DFT results

| crystal | symmetry | theory | result |
|---|---|---|---|
| K2Tl3Br5 | C2/m | r²SCAN+rVV10 | energy above hull 66 meV/atom; cohesive energy 2.93 eV/atom; density 5.13 g/cm³; formation energy with spin-orbit coupling -1.249 eV/atom |
| Zr8NiCu3 | P4/mmm | r2SCAN | permittivity at 633 nm (ε1) -1.8; permittivity at 633 nm (ε2) 22 |